First-principles data

## the reaction Ru(cod)(CO)3* → Ru(cyclo[CCH2CH2CHCHCH2CH2CH])(CO)3* + H* on Ru(0001) precovered with 7.5 O per nm², 1.59 nm² cell, cod: 1,5-cyclooctadiene
harmonic transition-state theory on optB88-vdW//rev-vdW-DF2 results
remark: the same calculation in rev-vdW-DF2 missed its lab check on clean surfaces' barriers; may be too fast, as any rise to the separated fragments isn't counted
log10 of the reaction probability per collision from the gas (300 °C, if the layer doesn't block it): 0.0